First-principles data

Calculations on diffusion of the Ni self-interstitial along the Σ7 (321)[-111] symmetric tilt grain boundary in CsCl-type NiAl with DFT (PBEsol) (remark: not checked against measurements) yield a ΔE_seg (reference: same defect in bulk NiAl, negative = segregation favored) of -3.21 eV.